Calculated properties

Compound  Space group  System  Theory  Remark  Result  observed
Zr$_4$NiZn$_3$  P4/mmm  -  PBEsol  -  density of states within about 0.4 eV of the Fermi level 0.778 states/eV per atom  -
Y$_3$IrPdAgIn$_3$  P3  neutral indium vacancy, 27-atom supercell, elemental reference states  HSE06  doubtful: it includes the strain energy of another functional's geometry  formation energy 1.3 eV  -
Ta$_2$Mo  C2/m  tungsten at the molybdenum position, 1 out of 12  r2SCAN  -  lattice constant a 9.839 Å; lattice constant b 4.534 Å; lattice constant c 5.615 Å; mean distance from the doped site to its 8 nearest neighbours 2.784 Å; change in volume per atom 0.050 %  -
Li6NCl3  P-3m1  (11-20) surface, 5.4 Å film  r2SCAN  -  surface energy 0.5 J/m2  -
Ga$_5$AlN$_3$As$_3$  P31m  -  PET-OMAD-S (machine-learned potential)  -  formation energy -0.2 eV/atom  -
V$_3$Mo$_4$  R-3  neutral molybdenum on the vanadium site, cell size N$_{atoms}$ = 28  SG4  -  density of states within about 0.4 eV of the Fermi level 0.691 states/eV per atom  -
MnFe$_6$Pt$_2$Ni  P4mm  -  PBEsol+DMFT  -  largest lasting moment of a d shell in the paramagnet 2.494 μB; largest instantaneous moment of a d shell 2.748 μB  -
Mo5S3Se7  Cm  -  LDA  doubtful: it includes the strain energy of another functional's geometry  formation energy -0.8 eV/atom  -
YIrSi  Pnma  (010) surface, t$_{film}$ = 6.3 Å  TASK  -  work function 3.6 eV  -
InAl3As2Sb2  Cmm2  neutral Sb-on-In antisite, 32-atom cell, from the pure elements  PET-OMat-S (machine-learned potential)  -  formation energy 1.3 eV  -
AgZn2InS4  I-42m  As substituting for S, 1 in 16  r2SCAN  -  calculated widest gap near the Fermi level 1.011 eV; calculated gap between filled and empty levels 0.000 eV  undoped Ag0.5In0.5ZnS2 (alloy): optical gap = 1.95 eV (solid solution of ZnS and AgInS2)
V6Pd3NiAg2  C2/m  -  HSE06  -  formation energy 0.0 eV/atom  -
Mg$_4$PtCu  I422  (100) surface, t$_{film}$ = 6.4 Å  r2SCAN  -  mean distance to the nearest neighbour 2.625 Å; distance between the film's outermost nuclei 5.166 Å; shortest distance between two atoms 2.603 Å  -
SnSi$_6$  C2/m  neutral silicon vacancy (site 2 of 6), cell size N$_{atoms}$ = 42  mBJ  doubtful: the moment doesn't fit the electron count, so bands are partly filled on this k-mesh  net spin moment of the cell 0.577 μB; largest spin moment on one atom 0.197 μB  -
CrTiZrN$_3$  I4mm  (110) surface, t$_{film}$ = 6.5 Å  HSE06  doubtful: it includes the strain energy of another functional's geometry  surface energy 1.0 J/m2  -
MgY$_3$Pd$_2$CuAl$_2$  Amm2  (110) surface, t$_{film}$ = 7.5 Å  HSE06  -  work function 3.2 eV  -